vapor-phase conversion of RhCl(CO) into RhH2Cl(CO) via H2 oxidative addition; ωB97X-D3(BJ); Hirshfeld charge on the Rh in the first reactant: 0.40 e; H-H distance (reacting bond in the second reactant): 0.76 Å; H-H Mayer bond order (reacting bond in the second reactant): 1.00
gas-phase oxidative addition Rh(EtCp) + NH3 → RhH(EtCp)(NH2); ωB97X-D3(BJ); Hirshfeld charge on the Rh in the first reactant: 0.23 e; N-H distance (reacting bond in the second reactant): 1.01 Å; N-H Mayer bond order (reacting bond in the second reactant): 1.00; Hirshfeld charge on the N in the second reactant: -0.33 e
vapor-phase conversion of RhCl(CO) into RhHCl2(CO) via HCl oxidative addition; ωB97X-D3(BJ); Hirshfeld charge on the Rh in the first reactant: 0.40 e; Cl-H distance (reacting bond in the second reactant): 1.28 Å; Cl-H Mayer bond order (reacting bond in the second reactant): 0.99; Hirshfeld charge on the Cl in the second reactant: -0.13 e
vapor-phase conversion of RhCl(CO)2 into RhH(NH2)Cl(CO)2 via NH3 oxidative addition; ωB97X-D3(BJ); Hirshfeld charge on the Rh in the first reactant: 0.27 e; N-H distance (reacting bond in the second reactant): 1.01 Å; N-H Mayer bond order (reacting bond in the second reactant): 1.00; Hirshfeld charge on the N in the second reactant: -0.33 e
gas-phase oxygen transfer Rh(acac) + N2O → RhO(acac) + N2, acac: acetylacetonate; ωB97X-D3(BJ) (remark: a ground state's spin is unsure); Hirshfeld charge on the Rh in the first reactant: 0.36 e
gas-phase oxygen transfer Rh(acac)(CO) + N2O → RhO(acac)(CO) + N2, acac: acetylacetonate; ωB97X-D3(BJ); Hirshfeld charge on the Rh in the first reactant: 0.26 e; N-O distance (reacting bond in the second reactant): 1.18 Å; N-O Mayer bond order (reacting bond in the second reactant): 1.74; Hirshfeld charge on the N at the reaction site in the second reactant: 0.22 e
the gas-phase oxidative addition RhCl(PF3) + CH3CH2I → Rh(C2H5)ClI(PF3); ωB97X-D3(BJ); Hirshfeld charge on the Rh in the first reactant: 0.35 e; C-I distance (reacting bond in the second reactant): 2.13 Å; C-I Mayer bond order (reacting bond in the second reactant): 1.03; Hirshfeld charge on the C at the reaction site in the second reactant: -0.08 e
gas-phase oxidative addition Rh(EtCp) + SiH4 → RhH(EtCp)(SiH3); ωB97X-D3(BJ); Hirshfeld charge on the Rh in the first reactant: 0.23 e; Si-H distance (reacting bond in the second reactant): 1.48 Å; Si-H Mayer bond order (reacting bond in the second reactant): 0.96; Hirshfeld charge on the Si in the second reactant: 0.29 e
gas-phase oxidative addition RhCp(CO) + SiH2Cl2 → Rh(SiH2Cl)CpCl(CO); ωB97X-D3(BJ); Hirshfeld charge on the Rh in the first reactant: 0.22 e; Si-Cl distance (reacting bond in the second reactant): 2.04 Å; Si-Cl Mayer bond order (reacting bond in the second reactant): 1.18; Hirshfeld charge on the Si in the second reactant: 0.35 e
Rh(Me-amd)(CO) + NH3 → RhH(Me-amd)(NH2)(CO) (oxidative addition, gas phase), Me-amd: N,N'-dimethylacetamidinate; ωB97X-D3(BJ); Hirshfeld charge on the Rh in the first reactant: 0.21 e; N-H distance (reacting bond in the second reactant): 1.01 Å; N-H Mayer bond order (reacting bond in the second reactant): 1.00; Hirshfeld charge on the N in the second reactant: -0.33 e
gas-phase oxidative addition Rh(C2H4)Cp + HI → RhH(C2H4)CpI; ωB97X-D3(BJ); Hirshfeld charge on the Rh in the first reactant: 0.31 e; I-H distance (reacting bond in the second reactant): 1.61 Å; I-H Mayer bond order (reacting bond in the second reactant): 0.99; Hirshfeld charge on the I in the second reactant: -0.06 e
gas-phase oxidative addition RhCp + NH3 → RhH(NH2)Cp; ωB97X-D3(BJ); Hirshfeld charge on the Rh in the first reactant: 0.23 e; N-H distance (reacting bond in the second reactant): 1.01 Å; N-H Mayer bond order (reacting bond in the second reactant): 1.00; Hirshfeld charge on the N in the second reactant: -0.33 e
the gas-phase oxidative addition Rh(EtCp) + Si2H6 → Rh(EtCp)(SiH3)2; ωB97X-D3(BJ); Hirshfeld charge on the Rh in the first reactant: 0.23 e; Si-Si distance (reacting bond in the second reactant): 2.33 Å; Si-Si Mayer bond order (reacting bond in the second reactant): 0.95; Hirshfeld charge on the Si at the reaction site in the second reactant: 0.2 e
gas-phase CH3CH2I oxidative addition at the rhodium center of [Rh(acac)(CO)] affording [Rh(C2H5)(acac)I(CO)], acac: acetylacetonate; ωB97X-D3(BJ); Hirshfeld charge on the Rh in the first reactant: 0.26 e; C-I distance (reacting bond in the second reactant): 2.13 Å; C-I Mayer bond order (reacting bond in the second reactant): 1.03; Hirshfeld charge on the C at the reaction site in the second reactant: -0.08 e
vapor-phase conversion of Rh(CH2CHCH2)(CO)2 into RhH(CH2CHCH2)(NH2)(CO)2 via NH3 oxidative addition; ωB97X-D3(BJ); Hirshfeld charge on the Rh in the first reactant: 0.16 e; N-H distance (reacting bond in the second reactant): 1.01 Å; N-H Mayer bond order (reacting bond in the second reactant): 1.00; Hirshfeld charge on the N in the second reactant: -0.33 e
the gas-phase oxidative addition Rh(acac) + SiH2Cl2 → Rh(SiH2Cl)(acac)Cl, acac: acetylacetonate; ωB97X-D3(BJ) (remark: a ground state's spin is unsure); Hirshfeld charge on the Rh in the first reactant: 0.36 e